First-principles data

According to VASP (PBEsol), Cu2O, doped with 10^18.5 cm⁻³ Li, grown at 800 °C with anion share 1 has an acceptor ionisation energy of 0.145 eV.